Within PET-OMat-S (machine-learned potential), an As atom occupying a Si lattice site (site 2 of 4) in SnSi2 (P2/m, No. 10) (substituted fraction x = 1/16) is found to have a substitution energy of 0.06 eV.
a (110)-oriented CoNiGeSi surface (Pmm2, No. 25) (d_slab = 4.4 Å) was studied in GGA-PBEsol, where its surface energy equals 1.30 J/m².
Within GGA-PBEsol, a (10-10)-oriented PtNi2Al3 surface (P-3m1, No. 164) (d_slab = 7.2 Å) (remark: doubtful) is found to have a density of states within about 0.2 eV of the Fermi level of 0.468 states/eV per atom.
a (11-20)-oriented MgLuAlO4 surface (R3m, No. 160) (d_slab = 5.0 Å) was studied in HISS, where its ionization energy equals 6.80 eV.
A neutral Ag vacancy defect in NiAgS4 (P2/c, No. 13) (24 atoms per supercell) was studied in r²SCAN, where its mean outward shift of the defect site's first shell of neighbours equals -0.098 Å and its largest shift of a host atom equals 0.408 Å.
Within HSE, a (010)-oriented FrCuAs surface (C2/m, No. 12) (d_slab = 8.3 Å) (remark: doubtful: it includes the strain energy of another functional's geometry) is found to have a surface energy of 0.61 J/m².
A two-dimensional (2D) nanosheet of W3Mo2S10 (Cm, No. 8) (2L) was studied in HISS, where its calculated smallest direct gap equals 2.206 eV.
A Ge atom occupying a P lattice site (site 4 of 5) in In4Al2NP5 (Pm, No. 6) (substituted fraction x = 1/10) was studied in SCAN+rVV10 (remark: doubtful: it includes the strain energy of another functional's geometry), where its substitution energy equals 1.67 eV.
Within PET-MAD-S 1.6 (machine-learned potential), Mg5SSe4 (I-4, No. 82) is found to have a formation energy of -1.51 eV per atom.
Within PET-OMat-S (machine-learned potential), GdCoSi3 (Fmm2, No. 42) is found to have a shear modulus (Hill average) of 63.56 GPa, a Young's modulus (Hill average) of 161.6 GPa, a Poisson's ratio (Hill average) of 0.271, a longitudinal speed of sound in a polycrystal of 5.671 km/s, a transverse speed of sound in a polycrystal of 3.178 km/s and an elastic Debye temperature of 419.2 K.
A neutral Sr vacancy defect in Sr2Ag2ZrS5 (C2/m, No. 12) (30 atoms per supercell) was studied in LDA, where its calculated widest gap near the Fermi level equals 0.523 eV and its calculated gap between filled and empty levels equals 0.000 eV.
An O atom occupying a N lattice site (next to 3 Mo and 3 Ru) in Mo2CrRuN4 (P-3m1, No. 164) (substituted fraction x = 1/16) was studied in HISS, where its density of states within about 0.4 eV of the Fermi level equals 0.181 states/eV per atom, its spin polarisation near the Fermi level equals -15.38 %, its net spin moment of the cell equals 10.42 μB and its largest spin moment on one atom equals 2.634 μB.
CoAsS (P213, No. 198) was studied in r²SCAN, where its formation energy equals -0.49 eV per atom.
Cs3Li3Fe3AsS5 (P1, No. 1) (middle dopant–dopant configuration) was studied in GGA-PBEsol, where its interaction energy of the pair (negative for attraction) equals 0.025 eV.
The (101) surface of Au2In (I4/mcm) (13.6 Å film) was studied in GAM (remark: doubtful: it includes the strain energy of another functional's geometry), where its surface energy equals 0.30 J/m².
A Mo atom occupying a Ta lattice site in TaNb5C3 (R3, No. 146) (substituted fraction x = 1/4) was studied in vdW-DF2, where its substitution energy equals 0.75 eV.
Ca3AlO (Pm-3m, No. 221) was studied in GAM, where its density of states within about 0.4 eV of the Fermi level equals 0.495 states/eV per atom.
A Fe atom occupying a Nb lattice site in Nb4O5 (P42/nmc, No. 137) (substituted fraction x = 1/16) was studied in r²SCAN (remark: doubtful: the cells may be in different spin or electronic states, so their differences needn't come from the stated change), where its substitution energy equals 2.41 eV.
Within rVV10, a Ru atom occupying a Ga lattice site in GaS (R-3m, No. 166) (substituted fraction x = 1/14) is found to have a substitution energy of 2.69 eV.
Within HSE, KNa2YBr6 (R3, No. 146) (remark: doubtful) is found to have a hole mass (harmonic mean over directions) of 7.130 m_e.
a (100)-oriented SrMg2InSn surface (I4mm, No. 107) (d_slab = 4.7 Å) was studied in BEEF-vdW, where its work function equals 3.59 eV.
Within HSE, a N atom occupying an O lattice site in Hf2Zr2C3O (R-3m, No. 166) (substituted fraction x = 1/4) (remark: doubtful: it includes the strain energy of another functional's geometry) is found to have a substitution energy of 1.34 eV.
Al substituting for Cd (site 4 of 6) in Cd6STe5 (P3m1) (1 in 18) was studied in PBEsol+D3(BJ) (remark: doubtful: it includes the strain energy of another functional's geometry), where its substitution energy equals 0.71 eV.
An As atom occupying a Si lattice site (6-fold site) in ScIr6Si4 (P-6m2, No. 187) (substituted fraction x = 1/12) was studied in TM (remark: doubtful: it includes the strain energy of another functional's geometry), where its substitution energy equals 1.20 eV.
A Pb atom occupying an Al lattice site (site 6 of 6) in Al6P3As2Sb (Pm, No. 6) (substituted fraction x = 1/12) was studied in LDA (remark: doubtful), where its net spin moment of the cell equals 0.000 μB and its largest spin moment on one atom equals 0.000 μB.
Within HISS+SOC, a (010)-oriented Hg3ZnS4 surface (Cm, No. 8) (d_slab = 6.1 Å) is found to have an ionization energy of 6.54 eV.
A N atom occupying a C lattice site (site 1 of 2) in Nb2TiC3 (C2/m, No. 12) (substituted fraction x = 1/18) was studied in GGA-PBEsol, where its density of states within about 0.4 eV of the Fermi level equals 0.329 states/eV per atom.
Within BEEF-vdW, BaGaAlTe4 (P4/nbm, No. 125) is found to have a volume of 36.9 Å³ per atom.
Within r²SCAN, SrIrNiZn (R3m, No. 160) is found to have a calculated band gap of 0.00 eV.
Mn substituting for Cu in L10 AuCu (P4/mmm) (1 in 16) was studied in mBEEF, where its density of states within about 0.4 eV of the Fermi level equals 0.290 states/eV per atom, its spin polarisation near the Fermi level equals -5.23 %, its net spin moment of the cell equals 4.623 μB and its largest spin moment on one atom equals 4.235 μB.
a (10-10)-oriented Ti3In3Al2 surface (P-62m, No. 189) (d_slab = 19.2 Å) was studied in r²SCAN+rVV10, where its work function equals 3.98 eV.
Within r²SCAN, the (100) surface of SrMg2SnSi (I4mm) (9.2 Å film) is found to have a work function of 3.33 eV.